DFT results

r²SCAN+U run on orthorhombic MgW2O6 [Pmn21] finished: electrons per atom (filled shells, W 5d) = 3.2, band centre from the valence band top (filled shells, W 5d) = -5.51 eV, electrons per atom (filled shells, O 2p) = 5.0, band centre from the valence band top (filled shells, O 2p) = -4.93 eV
r2SCAN run on LiYF4 [I41/a] finished: electrons per atom (filled shells, Y 4d) = 0.9, band centre from the valence band top (filled shells, Y 4d) = -2.02 eV, electrons per atom (filled shells, F 2p) = 5.6, band centre from the valence band top (filled shells, F 2p) = -1.18 eV
r2SCAN run on hexagonal ScCu2Zn [P63/mmc] finished: plasma frequency = 5.09 eV, rms Fermi velocity = 4.82 ×10⁵ m/s, resistivity times mean free path = 10.4 ×10⁻¹⁶ Ω m², lowest plasma frequency = 4.14 eV, highest plasma frequency = 5.51 eV, resistivity times mean free path along best axis = 9.44 ×10⁻¹⁶ Ω m²
r2SCAN run on monoclinic BeGaF5 [C2/c] finished: electrons per atom (filled shells, Ga 4s) = 0.4, band centre from the valence band top (filled shells, Ga 4s) = -5.39 eV, electrons per atom (filled shells, Ga 4p) = 0.6, band centre from the valence band top (filled shells, Ga 4p) = -3.22 eV, electrons per atom (filled shells, F 2p) = 5.6, band centre from the valence band top (filled shells, F 2p) = -1.58 eV
r2SCAN run on orthorhombic NiCu5Ga2 [Pbam] finished: volume = 11.9 Å³ per atom
r2SCAN run on monoclinic CaPdNpSe3 [P21/m] finished: electrons per atom (filled shells, Pd 4d) = 9.2, band centre from the Fermi level (filled shells, Pd 4d) = -2.35 eV, electrons per atom (filled shells, Np 6d) = 2.2, electrons per atom (filled shells, Np 5f) = 4.1, band centre from the Fermi level (filled shells, Np 5f) = -0.84 eV, electrons per atom (filled shells, Se 4p) = 4.7
r2SCAN run on tetragonal MgPt5As [P4/mmm] finished: mean Bader charge (Mg) = 1.67 e, mean Bader charge (Pt) = -0.42 e, mean Bader charge (As) = 0.43 e
r2SCAN run on hexagonal LaNi2Rh3 [P6/mmm] finished: mean Bader basin volume (La) = 19.7 Å³, mean Bader basin volume (Ni) = 12.1 Å³, mean Bader basin volume (Rh) = 17.3 Å³
r²SCAN+rVV10 run on triclinic C22H26CdN8O6 [P-1] finished: formation energy = -0.17 eV per atom
HSE06 run on tetragonal CeBi2O4Te [P4/mmm] finished: theoretical band gap = 0.22 eV
r²SCAN+U run on rhombohedral Sr2La3CoFe4O15 [R3m] finished: largest spin moment within a sphere = 3.85 μB
r²SCAN+U+rVV10 shifted to the HSE06 gap run on trigonal KInVCl6 [P-31c] finished: refractive index at long wavelengths = 1.75, electronic permittivity = 3.05, refractive index at 589 nm = 1.79, birefringence at long wavelengths = 0.054, birefringence at 589 nm = 0.079, Abbe number = 19
r2SCAN run on tetragonal TaNi6Zn [P4/mmm] finished: net spin moment (with spin-orbit coupling) = 0.55 μB per formula unit
r²SCAN+rVV10 shifted to the HSE06 gap run on orthorhombic RbTl2CuO2 [Pnnm] finished: refractive index at 589 nm (along a) = 2.28, refractive index at 589 nm (along b) = 2.61, refractive index at 589 nm (along c) = 2.79
r2SCAN run on orthorhombic Cm3SbO7 [Cmcm] finished: formation energy = -3.00 eV per atom
r2SCAN run on cubic Cs10CaSn12 [I-43m] finished: volume = 45.4 Å³ per atom